Computed values

compound	functional	remark	rate per path of hopping in the second easiest direction (25 °C) [s⁻¹]	rate per path of hopping in the second easiest direction (100 °C) [s⁻¹]	rate per path of hopping in the second easiest direction (250 °C) [s⁻¹]	rate per path of hopping in the second easiest direction (400 °C) [s⁻¹]
a single Fe adatom on Ru(10-10)	transition-state theory on r2SCAN+rVV10 with PBEsol's prefactor	this method missed its lab check on barriers; the search for paths was incomplete; the slab's magnetism may be an artefact	8.9e-09	0.00012	5.8	2300